Calculated properties

We ran r2SCAN+U on monoclinic Ce₂Br₅ in P2₁/m and found that its average atomic basin volume of cerium from Bader analysis is 22.8 Å3 and its average atomic basin volume of bromine from Bader analysis is 35.8 Å3.
When tetragonal MgTiSn₄ in I4/mcm is calculated with r2SCAN, the average atomic basin volume of magnesium from Bader analysis is 7.0 Å3, the average atomic basin volume of titanium from Bader analysis is 13.3 Å3 and the average atomic basin volume of tin from Bader analysis is 30.8 Å3.
We ran r2SCAN on monoclinic K₂(H₃PO₄)(SeO₄) in Pc and found that its average atomic basin volume of potassium from Bader analysis is 19.9 Å3, its average atomic basin volume of hydrogen from Bader analysis is 1.3 Å3, its average atomic basin volume of phosphorus from Bader analysis is 2.9 Å3, its average atomic basin volume of selenium from Bader analysis is 8.5 Å3 and its average atomic basin volume of oxygen from Bader analysis is 17.9 Å3.
We ran r2SCAN on rhombohedral PdSe (palladium(II) selenide) in R3m and found that its average atomic basin volume of palladium from Bader analysis is 16.8 Å3 and its average atomic basin volume of selenium from Bader analysis is 21.7 Å3.
We ran r2SCAN on tetragonal BaCo₂N₂ in I4/mcm and found that its average atomic basin volume of barium from Bader analysis is 26.2 Å3, its average atomic basin volume of cobalt from Bader analysis is 14.3 Å3 and its average atomic basin volume of nitrogen from Bader analysis is 13.7 Å3.
When tetragonal Sc₅Ni₄Ir in P4/mmm is calculated with r2SCAN, the average atomic basin volume of scandium from Bader analysis is 10.5 Å3, the average atomic basin volume of nickel from Bader analysis is 20.2 Å3 and the average atomic basin volume of iridium from Bader analysis is 24.3 Å3.
We ran r2SCAN on hexagonal ZrRhSi in P6̄2m and found that its average atomic basin volume of zirconium from Bader analysis is 13.4 Å3, its average atomic basin volume of rhodium from Bader analysis is 18.7 Å3 and its average atomic basin volume of silicon from Bader analysis is 15.8 Å3.
We ran r2SCAN on monoclinic Fr₅OsO₆ in C2/m and found that its average atomic basin volume of francium from Bader analysis is 36.3 Å3, its average atomic basin volume of osmium from Bader analysis is 9.8 Å3 and its average atomic basin volume of oxygen from Bader analysis is 15.1 Å3.
When tetragonal NdIr₂Ge₂ in P4/nmm is calculated with r2SCAN, the average atomic basin volume of neodymium from Bader analysis is 18.5 Å3, the average atomic basin volume of iridium from Bader analysis is 22.0 Å3 and the average atomic basin volume of germanium from Bader analysis is 14.4 Å3.
We ran r2SCAN on orthorhombic ScTi₄N₅ in Immm and found that its average atomic basin volume of scandium from Bader analysis is 8.1 Å3, its average atomic basin volume of titanium from Bader analysis is 7.8 Å3 and its average atomic basin volume of nitrogen from Bader analysis is 11.7 Å3.
When Ti3Si4 in Cmcm is calculated with r2SCAN, the average atomic basin volume of titanium from Bader analysis is 10.4 Å3 and the average atomic basin volume of silicon from Bader analysis is 17.8 Å3.
When CrSeBr in P3m1 is calculated with r2SCAN+rVV10, the average atomic basin volume of chromium from Bader analysis is 10.6 Å3, the average atomic basin volume of selenium from Bader analysis is 29.4 Å3 and the average atomic basin volume of bromine from Bader analysis is 29.4 Å3.